First-principles data

formula	symmetry	functional	formation energy [eV per atom]
Ti₂Ta₂CN₃	P3m1, trigonal	MACE-MPA-0 (machine-learned potential)	-1.0
GaPdLa	C2/m, monoclinic	r2SCAN	-0.8